hP12-WB₂ (202̄3) by DFT (r2SCAN) -> specific surface energy 2.54 J/m²
LiSrCd4 (space group P6/mmm), (10-13) surface by DFT (r2SCAN) -> specific surface energy 0.64 J/m²
GaCuSeS (112) (space group Pmm2) by DFT (r2SCAN) -> specific surface energy 0.46 J/m²
TaGe (210) (space group Pnma) by DFT (r2SCAN) -> specific surface energy 0.84 J/m²
spinel Cr₂CuTe₄ (311) by DFT (r2SCAN) -> specific surface energy 0.62 J/m²
GaGe₂Sb (114) (space group I4̄2d) by r²SCAN+rVV10 -> specific surface energy 0.86 J/m²
Ti₃PbO₇ (010) (space group P2₁/m) by DFT (r2SCAN) -> specific surface energy 0.77 J/m²
Hf₄MgN₅ (201) (space group C2/m) by DFT (r2SCAN) -> specific surface energy 1.70 J/m²